Simulation summary

Q: What does SCAN give for the (0001) surface of Ti6Al2O (P-3m1) (9.3 Å film) (remark: doubtful: it includes the strain energy of another functional's geometry)?
A: The surface energy is 2.43 J/m².